First-principles data

## Cu4MnNiGe2S8 (Amm2)
DFT-r2SCAN results
remark: doubtful: it includes the strain energy of another functional's geometry
mixing enthalpy with respect to I-42m Cu2MnGeS4 and I-42m Cu2NiGeS4: -0.417 meV/atom